{"compound": "rhombohedral CuCo", "space_group": "R-3m", "system": "(11-20) surface, 6.2 Å film", "method": "GGA-PBE", "mean distance to the nearest neighbour [Å]": 2.412, "distance between the film's outermost nuclei [Å]": 5.016, "shortest distance between two atoms [Å]": 2.317}
{"compound": "tetragonal Li₃Cl₂I", "space_group": "I4/mmm", "system": "(100) surface, 5.8 Å film", "method": "GGA-PBEsol", "remark": "doubtful: the cell's symmetry or starting geometry may have kept it from a lower structure", "mean distance to the nearest neighbour [Å]": 2.541, "distance between the film's outermost nuclei [Å]": 4.238, "shortest distance between two atoms [Å]": 2.419}
{"compound": "CdCu2", "space_group": "I4/mmm", "system": "(110) surface, 4.4 Å film", "method": "GGA-PBE", "mean distance to the nearest neighbour [Å]": 2.508, "distance between the film's outermost nuclei [Å]": 2.933, "shortest distance between two atoms [Å]": 2.398}
{"compound": "InBP₂", "system": "(11-20) thin film, about 7 Å thick (on the ordered crystal's own axes), with N for the outermost P", "method": "GGA-PBE", "mean distance to the nearest neighbour [Å]": 1.912, "height between the outermost atoms [Å]": 5.168, "distance from a replaced site to the nearest atom of the rest of the film [Å]": 1.387}
{"compound": "3R-Nb₂CS₂", "system": "two-dimensional (2D) nanosheet, 1 layer", "method": "r²SCAN+D3(BJ)", "mean distance to the nearest neighbour [Å]": 2.336, "height between the outermost atoms [Å]": 5.622, "lattice constant a [Å]": 3.273}
{"compound": "Hf4Al2CN", "space_group": "P-3m1", "system": "(11-20) surface, 4.8 Å film", "method": "GGA-PBEsol", "mean distance to the nearest neighbour [Å]": 2.294, "distance between the film's outermost nuclei [Å]": 3.109, "shortest distance between two atoms [Å]": 2.078}
{"compound": "hexagonal In₂SeS", "space_group": "P6₃mc", "system": "two-dimensional (2D) nanosheet, 2 layers", "method": "PBE+D3(BJ)", "mean distance to the nearest neighbour [Å]": 2.593, "height between the outermost atoms [Å]": 13.53, "mean spacing of the layers [Å]": 8.252}
{"compound": "tetragonal PdCoMn₂", "space_group": "P4/mmm", "system": "(110) surface, 4.1 Å film", "method": "GGA-PBEsol", "mean distance to the nearest neighbour [Å]": 2.436, "distance between the film's outermost nuclei [Å]": 2.089, "shortest distance between two atoms [Å]": 2.382}
{"compound": "CoCuAs4", "space_group": "P-1", "system": "(110) surface, 11.6 Å film", "method": "GGA-PBE", "mean distance to the nearest neighbour [Å]": 2.366, "distance between the film's outermost nuclei [Å]": 9.213, "shortest distance between two atoms [Å]": 2.274}
{"compound": "TaVN", "space_group": "P4/nmm", "system": "(100) surface, 6.1 Å film", "method": "GGA-PBE", "mean distance to the nearest neighbour [Å]": 2.059, "distance between the film's outermost nuclei [Å]": 4.625, "shortest distance between two atoms [Å]": 1.962}
{"compound": "matlockite-type SrFBr", "space_group": "P4/nmm", "system": "(100) surface, 8.3 Å film", "method": "r²SCAN", "mean distance to the nearest neighbour [Å]": 2.662, "distance between the film's outermost nuclei [Å]": 6.653, "shortest distance between two atoms [Å]": 2.403}
{"compound": "monoclinic Zn₂SSe", "space_group": "Cm", "system": "(010) surface, 9.7 Å film", "method": "GGA-PBEsol", "mean distance to the nearest neighbour [Å]": 2.313, "distance between the film's outermost nuclei [Å]": 8.228, "shortest distance between two atoms [Å]": 2.246}
{"compound": "tetragonal Al₂CuCo", "space_group": "P4/mmm", "system": "(110) surface, 8.0 Å film", "method": "GGA-PBEsol", "mean distance to the nearest neighbour [Å]": 2.430, "distance between the film's outermost nuclei [Å]": 6.228, "shortest distance between two atoms [Å]": 2.347}
{"compound": "monoclinic Pd₇Se₂", "space_group": "P2₁/c", "system": "(010) surface, 10.7 Å film", "method": "GGA-PBEsol", "mean distance to the nearest neighbour [Å]": 2.406, "distance between the film's outermost nuclei [Å]": 10.34, "shortest distance between two atoms [Å]": 2.345}
{"compound": "monoclinic GaAl₂In₃N₆", "space_group": "Cm", "system": "(010) surface, 10.0 Å film", "method": "GGA-PBEsol", "mean distance to the nearest neighbour [Å]": 1.926, "distance between the film's outermost nuclei [Å]": 8.718, "shortest distance between two atoms [Å]": 1.811}
{"compound": "WTiO4", "space_group": "P21/c", "system": "(001) surface, 7.5 Å film", "method": "GGA-PBE", "mean distance to the nearest neighbour [Å]": 1.902, "distance between the film's outermost nuclei [Å]": 6.354, "shortest distance between two atoms [Å]": 1.841}
{"compound": "3C-GaP", "system": "(110) surface, 15.4 Å film", "method": "GGA-PBEsol", "mean distance to the nearest neighbour [Å]": 2.339, "distance between the film's outermost nuclei [Å]": 13.88, "shortest distance between two atoms [Å]": 2.317}
{"compound": "cubic Fe", "space_group": "Fm-3m", "system": "(110) surface, 9.6 Å film", "method": "GGA-PBEsol", "remark": "doubtful", "mean distance to the nearest neighbour [Å]": 2.322, "distance between the film's outermost nuclei [Å]": 8.157, "shortest distance between two atoms [Å]": 2.289}
{"compound": "orthorhombic Sn₃HfO₈", "space_group": "Cmmm", "system": "(010) surface, 3.4 Å film", "method": "GGA-PBE", "mean distance to the nearest neighbour [Å]": 2.049, "distance between the film's outermost nuclei [Å]": 2.610, "shortest distance between two atoms [Å]": 2.008}
{"compound": "trigonal Zn₃MgO₄", "space_group": "P3m1", "system": "(11-20) surface, 4.9 Å film", "method": "GGA-PBE", "mean distance to the nearest neighbour [Å]": 1.916, "distance between the film's outermost nuclei [Å]": 3.308, "shortest distance between two atoms [Å]": 1.869}
{"compound": "Mo3S4SeTe", "space_group": "Cm", "system": "sheet, 3 layers", "method": "r²SCAN+D3(BJ)", "mean distance to the nearest neighbour [Å]": 2.444, "height between the outermost atoms [Å]": 16.71, "mean spacing of the layers [Å]": 6.510}
{"compound": "monoclinic SnTiS₂Se₂", "space_group": "P2/m", "system": "two-dimensional (2D) nanosheet, 2 layers", "method": "PBE+D3(BJ)", "mean distance to the nearest neighbour [Å]": 2.501, "height between the outermost atoms [Å]": 9.093, "mean spacing of the layers [Å]": 5.905}
{"compound": "Mo2CoS4", "space_group": "C2/m", "system": "(001) surface, 10.8 Å film", "method": "GGA-PBE", "mean distance to the nearest neighbour [Å]": 2.271, "distance between the film's outermost nuclei [Å]": 10.46, "shortest distance between two atoms [Å]": 2.108}
{"compound": "hexagonal FeScLa₂O₆", "space_group": "P-6m2", "system": "(11-20) surface, 7.6 Å film", "method": "GGA-PBE", "remark": "not the ground state", "mean distance to the nearest neighbour [Å]": 2.021, "distance between the film's outermost nuclei [Å]": 5.816, "shortest distance between two atoms [Å]": 1.804}